Calculated properties

crystal & space group & system & method & remark & formation energy [eV] \\
\hline
HfTi3N4 & R-3m & neutral Ti vacancy (site 2 of 2), 32-atom cell, from the pure elements & LAK & doubtful: it includes the strain energy of another functional's geometry & 2.12 \\
tetragonal NbTaK$_2$O$_6$ & #123 & neutral K monovacancy (VK), 30-atom host supercell, chemical potentials taken from the elemental phases & PBEsol & - & 4.47 \\
rhombohedral BiNaH$_6$ & #148 & neutral antisite Bi on the Na sublattice (BiNa), -1.5% biaxial (0001) strain, 32-atom supercell, elemental reference states & PBE+D3(BJ) & doubtful: it includes the strain energy of another functional's geometry & 0.57 \\
α-Si$_3$N$_4$ & - & neutral interstitial O atom (O$_\text{i}$), N-rich limit, 28-atom supercell & PBEsol & doubtful: it includes the strain energy of another functional's geometry & 1.26 \\
trigonal LaCe$_2$O$_3$ & #164 & neutral Ce monovacancy (VCe), 24-atom host supercell, chemical potentials taken from the elemental phases & PBEsol & - & 2.84 \\
cubic ordered Zr$_{0.75}$Ti$_{0.25}$N & #221 & neutral Ti monovacancy (VTi), 32-atom host supercell, chemical potentials taken from the elemental phases & optB88-vdW & doubtful: it includes the strain energy of another functional's geometry & 2.22 \\
C54 Al$_2$Ru & - & neutral interstitial O atom (O$_\text{i}$), Ru-rich limit, 24-atom supercell & PBE & doubtful: it includes the strain energy of another functional's geometry & 0.05 \\
chalcopyrite AlAgSe$_2$ & - & neutral interstitial Se (Se$_\text{i}$), 32-atom host supercell, chemical potentials taken from the elemental phases & PBEsol & - & 1.58 \\
monoclinic Si & #12 & neutral vacancy (VSi) (site 3 of 4), 48-atom host supercell, chemical potentials taken from the elemental phases & MACE-MPA-0 (machine-learned potential) & - & 2.28 \\
triclinic ordered Ge$_{0.625}$Si$_{0.375}$ & #1 & neutral Si monovacancy (VSi) (site 1 of 6), Si-rich limit, 32-atom supercell & SevenNet-l3i5 (machine-learned potential) & - & 1.58 \\
BeAgGaS3 & P-1 & neutral antisite Be on the Ag sublattice, relative to the pure elements, supercell of 36 atoms & PBE & doubtful: it includes the strain energy of another functional's geometry & -0.63 \\
ScGe2SbTe5 & P3m1 & neutral Te vacancy (next to 3 Sb), 36-atom cell, from the pure elements & PET-OMAD-S (machine-learned potential) & doubtful: it includes the strain energy of another functional's geometry & 1.33 \\
CsCl-type LiHg & Pm-3m & neutral H interstitial, 32-atom cell, Li-rich & PBE & - & 0.60 \\
monoclinic TaHfSe$_3$Te & #6 & neutral Se monovacancy (VSe) (site 3 of 6), 24-atom host supercell, chemical potentials taken from the elemental phases & r2SCAN+D3(BJ) & - & 3.19 \\
tetragonal AlGa$_6$InN$_8$ & #111 & neutral Ga monovacancy (VGa) (site 1 of 3), 32-atom host supercell, chemical potentials taken from the elemental phases & PET-OMat-S (machine-learned potential) & - & 6.93 \\
NiSi & Pmmn & neutral Ni vacancy, 32-atom cell, Si-rich & PBEsol & - & 0.82 \\
LiGaSe2 & R3m & neutral Ga-on-Li antisite, 28-atom cell, from the pure elements & PET-OMat-S (machine-learned potential) & - & 1.50 \\
orthorhombic ZrAs$_2$ & #62 & neutral As monovacancy (VAs) (8-fold site), Zr-rich limit, 24-atom supercell & vdW-DF-cx & doubtful: it includes the strain energy of another functional's geometry & -0.03 \\
LiAlS2 & P3m1 & neutral Li interstitial, 36-atom cell, from the pure elements & WC & doubtful: it includes the strain energy of another functional's geometry & -0.21 \\
Ta2O5 & C2/m & neutral O vacancy (site 2 of 3), 28-atom cell, O-rich & PBEsol & doubtful: it includes the strain energy of another functional's geometry & 6.64 \\
NiAl3 & Cmmm & neutral Ni vacancy, 48-atom cell, Ni-rich & PBE & doubtful: it includes the strain energy of another functional's geometry & 1.58 \\
rhombohedral ordered GaP$_{0.5}$Sb$_{0.5}$ & #160 & neutral antisite Ga on the Sb sublattice (GaSb) (site 1 of 2), 32-atom host supercell, chemical potentials taken from the elemental phases & PBEsol & doubtful: it includes the strain energy of another functional's geometry & 0.62 \\
cubic BiLa$_4$Sb$_3$ & #221 & neutral antisite Bi on the Sb sublattice (BiSb), 32-atom host supercell, chemical potentials taken from the elemental phases & PBE & - & 0.42 \\
triclinic Zr$_8$C$_3$N$_5$ & #1 & neutral antisite C on the N sublattice (CN) (site 5 of 5), 32-atom host supercell, chemical potentials taken from the elemental phases & r2SCAN & doubtful: it includes the strain energy of another functional's geometry & 1.92 \\